Calculated properties

DFT (r2SCAN) gives tetragonal Co1 Si1 Ta4 [I422] a worst-axis resistivity scaling figure of merit ρ0 × λ of 22.6 ×10⁻¹⁶ Ω m².
DFT (r2SCAN) predicts that hexagonal Al1 Ge1 Mg4 Pt2 [P-6m2] has a worst-axis resistivity scaling figure of merit ρ0 × λ of 232 ×10⁻¹⁶ Ω m².
DFT (r2SCAN) predicts that orthorhombic Pt2 Ta1 [Cmcm] has a worst-axis resistivity scaling figure of merit ρ0 × λ of 18.7 ×10⁻¹⁶ Ω m².
DFT (r2SCAN) predicts that tetragonal Fe4 Pd5 V1 [P4/mmm] has a worst-axis resistivity scaling figure of merit ρ0 × λ of 28.3 ×10⁻¹⁶ Ω m².
DFT (r2SCAN) predicts that rhombohedral B3 Rh4 [R-3m] has a worst-axis resistivity scaling figure of merit ρ0 × λ of 13.7 ×10⁻¹⁶ Ω m².
r²SCAN+rVV10 gives orthorhombic Bi3 Ca1 Rh1 [Amm2] a worst-axis resistivity scaling figure of merit ρ0 × λ of 23.1 ×10⁻¹⁶ Ω m².
r²SCAN+rVV10 predicts that La4IrSe2S [P2/m] has a worst-axis resistivity scaling figure of merit ρ0 × λ of 37.3 ×10⁻¹⁶ Ω m².
DFT (r2SCAN) predicts that orthorhombic Mn1 Si2 Zr3 [Pnma] has a worst-axis resistivity scaling figure of merit ρ0 × λ of 36.1 ×10⁻¹⁶ Ω m².